DFT results

Compound; Space group; Functional; Magnetization M [Bohr magnetons per atom]
BiK3S4; I-43m, #217; PBE; 0.0